DFT results

Formula & Symmetry & Case & Method & Remark & Result \\
\hline
Bi3AlS6 & P21/m & - & r2SCAN+rVV10 & - & formation energy -0.62 eV per atom \\
BaSn3(0001) surface & P63/mmc & - & r²SCAN & - & work function 3.51 eV \\
Pd4S & P-421c & - & linear response in r2SCAN & - & electron-phonon coupling λ in r2SCAN, with any correction for spin-orbit coupling 0.36 \\
MnPtSO6 & P-31c & - & r2SCAN+U & - & density 6.75 g/cm³; energy above competing phases 320 meV/atom \\
Nb2Ni3Ga & P63/mmc & (0001) surface & r²SCAN & - & surface energy 2.17 J/m² \\
ScCoSi & Pnma & - & r²SCAN & - & net magnetic moment 0.00 μB per atom \\
Cu2CdO4(101) surface & I41/a & - & r2SCAN+U & may be polar & surface energy 1.53 J/m² \\
CaLa2C & P-3m1 & gap: HSE06 & an index that was given by hand & with an index that was given by hand & mask's difference in best focus between two pitches 11.4 nm; thickness for an optical density of 3 at 193 nm 122 nm; contrast of the mask's dense lines 97.3 %; film's refractive index n at 193 nm 1.10; film's extinction coefficient k at 193 nm 0.90 \\